DFT results

BaMnF₄ (barium manganese fluoride) [Cmc2₁, #36], (010) surface, F termination above F and Ba, from the bulk band edges | hybrid DFT (HSE06) | EA 1.25 eV
rutile MgF₂ [P4₂/mnm, #136], magnesium vacancy migration, ion charge: 2, path: the easiest | r2SCAN on a learned potential's paths | Em 1.12 eV
Mo3S4 [P-1], (01-1) surface, ending in S over S and 2 S | DFT (r2SCAN) | workfunction 4.56 eV
Sc₇CBr₁₂(43̄1̄1) surface [R3, #146], Br (out of ScBr) termination above Br, ScBr (out of Sc₂Br), Br, Sc (out of ScBr), Sc (out of Sc₂Br), Br, Br, ScBr, C, Br, Sc (out of ScBr) and Br, from the bulk band edges | r2SCAN+rVV10 | EA 3.65 eV
Ag₄HgGe₂S₇ [Cc, #9], mercury-on-germanium antisite, site 4a at 0.35 0.33 0.78 | hybrid DFT (HSE06) | (+/0) defect level above the top of the valence band 0.26 eV | (+/0) defect level below the bottom of the conduction band 1.37 eV | (0/2-) defect level above the top of the valence band 0.63 eV | (0/2-) defect level below the bottom of the conduction band 0.99 eV
Ba₂InSbSe₅ [Cmc2₁, #36], antimony-on-indium antisite | r2SCAN+rVV10 with HSE06 band edges (remark: further charges may be stable; By its imaginary polar vibration the perfect crystal would distort at 0 K, and these numbers are for the undistorted form) | unpaired electron count at charge +2 0.00 | unpaired electron count at charge +1 1 | unpaired electron count at charge 0 0.00
zinc-blende GaAs [F-43m], F on As's site, in the growth that favours it most | r2SCAN with HSE06 band edges | formation energy E_f of the defect with charge -4 for a Fermi level at the top of the valence band 8.29 eV
Sr3AlO4F [I4/mcm], (100) surface, ending in Sr over 2 O, from the bulk band edges | DFT (r2SCAN) (remark: The ionisation energy lies outside the usual range, so it may be wrong; The electron affinity lies outside the usual range, so it may be wrong) | ionization potential (IP) 1.34 eV
GaCrTe3 [P21/m] | r2SCAN+rVV10 | energy per unit area required to peel a layer from the bulk 15.9 meV/Å^2 | per-atom exfoliation energy 44 meV/atom | exfoliation energy from a more stable stacking 17.2 meV/Å^2 | ionisation energy of the monolayer 4.96 eV
ZnTe [F-43m], interstitial Mo | DD-RSH-CAM | (3+/2+) defect level above the top of the valence band 0.43 eV | (3+/2+) defect level below the bottom of the conduction band 2.37 eV | (2+/+) defect level above the top of the valence band 1.06 eV | (2+/+) defect level below the bottom of the conduction band 1.75 eV | (+/0) defect level above the top of the valence band 1.72 eV | (+/0) defect level below the bottom of the conduction band 1.08 eV
Ru₂HfSi (ruthenium hafnium silicide) [Fm3̄m, #225], (100) surface, half a plane of Ru termination above HfSi | DFT (r2SCAN) | calculated E_gap at the surface 0.00 eV
BeGeN₂ [Pna2₁, #33], carbon on the nitrogen site, site 4a at 0.09 0.63 0.39, in equilibrium with the phases into which the crystal would decompose | r2SCAN with HSE06 band edges | formation energy with the Fermi level at midgap 2.30 eV